According to r2SCAN+D4, LiIn (No. 221) has a theoretical band gap of 0.00 eV.
According to r2SCAN, In(001) (No. 220) (9.0 Å thick) has a work function of 3.90 eV. Experimentally, In (I4/mmm) has a work function of 4.09 eV (polycrystal, photoelectric effect).
According to PBE, orthorhombic W2C(001) (7.8 Å thick) has a theoretical band gap of 0.00 eV. In experiments on bulk W2C (orthorhombic, Pbcn), the band gap is 0 eV (metallic, no gap).
According to PBE, Lu2LaYB16 (No. 6) has a density of states within about 0.4 eV of the Fermi level of 0.114 states/eV per atom.
At the PBEsol level, Mg6ZnCdS8 (No. 2) (remark: doubtful: it relaxed to a cell whose proportions differ from the given one's by over 8%) shows a formation energy of -1.24 eV/atom.
According to PBE, the (110) face of white tin (Sn) (10.3 Å thick) (remark: doubtful: it includes the strain energy of another functional's geometry) has a surface energy of 0.49 J/m2. Experimentally, Sn (I41/amd) has a mean surface energy of 0.685 J/m² (at the melting point).
At the PBEsol level, the (10-10) surface of MgCdZnTe3 (P63mc) (7.7 Å film) shows a surface energy of 0.26 J/m2.
According to LDA, Te on the Br site (TeBr) in Li4Cl3Br (No. 65) (sublattice concentration 1/4) has a substitution energy of 4.17 eV.
According to HSE06, InGa2ScN4(11-20) (No. 156) (8.4 Å thick) has an electron affinity of 3.15 eV.
According to r2SCAN, ScPb2BiO6 (No. 38) has a volume of 14.7 Å³/atom.
According to HSE06@PBE, HfZr3O8 (I-42m) has a theoretical band gap of 6.19 eV.
According to PBEsol, MoGeSi(110) (No. 107) (11.5 Å thick) has a mean distance to the nearest neighbour of 2.567 Å, a distance between the film's outermost nuclei of 9.378 Å and a shortest distance between two atoms of 2.498 Å.
According to SevenNet-0 (machine-learned potential), In2GaAlO6 (No. 146) has a volume of 11.1 Å³/atom.
At the PBEsol level, Re2Ni4GaAl (No. 12) shows a density of states within about 0.4 eV of the Fermi level of 1.070 states/eV per atom.
At the r2SCAN level, In2AlAsSb2(11-20) (No. 156) (4.5 Å thick) shows an ionization energy of 5.30 eV.
At the GFN1-xTB (tight binding) level, SnSiGe2 (No. 8) shows a shear modulus (Hill average) of 30.56 GPa, a Young's modulus (Hill average) of 80.23 GPa, a Poisson's ratio (Hill average) of 0.313, a Vickers hardness (empirical estimate) of 4.614 GPa, a longitudinal speed of sound in a polycrystal of 4.833 km/s and a transverse speed of sound in a polycrystal of 2.522 km/s.
At the PBEsol level, Ru2SnSeS2(010) (No. 7) (6.0 Å thick) shows a mean distance to the nearest neighbour of 2.315 Å, a distance between the film's outermost nuclei of 4.713 Å and a shortest distance between two atoms of 2.207 Å.
At the PBE level, B8As4BiSb3 (No. 119) shows a density of 6.112 g/cm³, a mean distance to the nearest neighbour of 2.162 Å, a lattice constant a of 7.159 Å, a lattice constant c of 10.18 Å, a mean distance from Sb to its 4 nearest neighbours of 2.250 Å and a mean distance from Bi to its 4 nearest neighbours of 2.302 Å.
According to r2SCAN, neutral N in an interstitial position (N_i) in bcc Fe (No. 229) (cell size N_atoms = 32) (remark: doubtful: two programs disagree under PBEsol) has a net spin moment of the cell of 82.05 μB and a largest spin moment on one atom of 2.741 μB.
According to PET-OMat-S (machine-learned potential), a neutral Se antisite on the Te site (SeTe) in CrSeTe (No. 156) (vs. pure elements, 27 atoms/cell) (remark: doubtful: it includes the strain energy of another functional's geometry) has a formation energy of -0.41 eV.
According to PBE, InGa2PAs2(11-20) (No. 156) (4.1 Å thick) has a surface energy of 0.39 J/m2.
At the PBEsol level, zinc-blende AlP(110) (5.8 Å thick) shows a surface energy of 1.06 J/m2.
According to PBEsol, HfSiO4 (No. 65) has a theoretical band gap of 1.88 eV. In the lab, HfSiO4 (amorphous) shows a band gap of 6.0 eV.
At the HSE06 level, the (001) surface of orthorhombic NaTaO3 (Pnma) (10.9 Å film) shows a theoretical band gap of 4.41 eV. Experiment gives bulk NaTaO3 (orthorhombic, Pnma) a band gap of 4.1 eV (direct).